DFT results

| compound | space group | system | functional | remark | result |
|---|---|---|---|---|---|
| ordered Hg0.75Zn0.25Te | Fmm2 | - | Stillinger-Weber (force field) | - | mean atomic volume 32 Å3/atom |
| ZnCu2SiSe4 | Pmn21 | - | PBEsol | - | mean atomic volume 21 Å3/atom |
| GaBN2 | P3m1 | +2% biaxial strain in the (0001) plane | PBEsol | - | hole eff. mass (directional harmonic avg.) 0.691 m_0; total energy per atom referenced to zero strain 10.52 meV/atom; avg. in-plane stress (+ = tension) 9.716 GPa |
| Bi4AgNi | P4/mmm | - | HSE06 | - | average DOS within approximately ±0.2 eV of the Fermi level 0.339 states/eV per atom |
| Al3In3Sb4As2 | P3m1 | - | PET-OMat-S (machine-learned potential) | - | mean atomic volume 31 Å3/atom |
| CO2 phase III | - | at 6 GPa | LDA | - | electron effective mass 1.07 m_0 |
| AlCo3WMo2Ge2 | Pm | - | HSE06 | doubtful: it includes the strain energy of another functional's geometry | formation enthalpy 0.2 eV atom⁻¹ |
| Au4CuBi4 | I-42m | at 2 GPa | r2SCAN | - | a-axis lattice constant 5.980 Å; lattice constant c 11.87 Å; density 13.20 g/cm^3; average nearest-neighbor distance ⟨d_NN⟩ 2.655 Å; minimum distance from Cu to its nearest neighbors 2.568 Å; longest Cu bond length in the first coordination shell 2.764 Å |